First-principles data

SrAgP (P63/mmc), element: Sr
functional: PBEsol, harmonic
DFT-PBEsol per-axis ⟨u²⟩^(1/2) of Sr at T = 298 K: 0.097 angstrom